NbTiC (R3m), (11-20) surface plane, t_film = 7.7 Å / optPBE-vdW / work function φ: 3.57 eV
Y2Ni2Ga (Immm), (100) surface, 6.2 Å film / HSE06 / electronic density of states near the Fermi level (within about 0.2 eV): 0.652 states/eV per atom